- C6H17AsN2O5 (No. 2): rVV10 (remark: doubtful: the cell isn't fully relaxed) ΔH_f -0.48 eV per atom
- Co3Cu (No. 194): AM05 ΔH_f 0.11 eV per atom
- RbFeCl3 (No. 221): MACE-MPA-0 (machine-learned potential) ΔH_f -1.31 eV per atom
- GaSb2Se (R3m): DFT-HSE06 (remark: doubtful: it includes the strain energy of another functional's geometry) ΔH_f -0.15 eV per atom
- ZrTa2C3 (No. 71): PET-OMAD-S (machine-learned potential) ΔH_f -0.82 eV per atom
- Pb2CdSnS4 (No. 166): BEEF-vdW ΔH_f -0.57 eV per atom
- Hf3Pt4 (I4/mmm): DFT-PBEsol ΔH_f -0.97 eV per atom
- SrAg3 (No. 166): RPA@r2SCAN ΔH_f -0.14 eV per atom
- W3Co3Al2 (R32): DFT-HSE06 ΔH_f 0.33 eV per atom
- Mo3S2Se2Te2 (P3m1): HSE06+D3(BJ) (remark: doubtful: it includes the strain energy of another functional's geometry) ΔH_f -0.63 eV per atom
- wurtz-kesterite Li2ZnSnS4: DFT-PBEsol ΔH_f -0.92 eV per atom
- TiAlCu3 (No. 166), R-3m order with 57% unlike pairs: DFT-PBEsol ΔH_f -0.16 eV per atom
- IrCuC4 (No. 65): r2SCAN+rVV10 ΔH_f 2.11 eV per atom
- PbSn4Te5 (No. 166): TM ΔH_f -0.32 eV per atom
- Nb7Co6 (R-3m): DFT-PBEsol ΔH_f -0.22 eV per atom
- Ni3Ir2Co5 (No. 156): vdW-DF-cx (remark: doubtful: it includes the strain energy of another functional's geometry) ΔH_f 0.08 eV per atom
- TaCoSi (No. 166): DFT-PBEsol ΔH_f -0.24 eV per atom
- PtCu6Ge (No. 187): DFT-HSE06 (remark: doubtful: it includes the strain energy of another functional's geometry) ΔH_f -0.10 eV per atom
- C3H5NSe2 (No. 2): r2SCAN+rVV10 (remark: doubtful: it includes the strain energy of another functional's geometry) ΔH_f -0.02 eV per atom
- PbMn5S6 (No. 156): DFT-PBEsol ΔH_f -0.35 eV per atom
- Ru2NiAl3 (No. 123): DFT (LDA) ΔH_f -0.67 eV per atom
- Au6AgAl2 (Fmmm): vdW-DF2 (remark: doubtful: it includes the strain energy of another functional's geometry) ΔH_f -0.01 eV per atom
- ordered NaLiSe0.5Te0.5 (No. 99): SevenNet-0 (machine-learned potential) ΔH_f -1.08 eV per atom
- TiWPt2Si2 (No. 11): LAK (remark: doubtful: it includes the strain energy of another functional's geometry) ΔH_f -0.63 eV per atom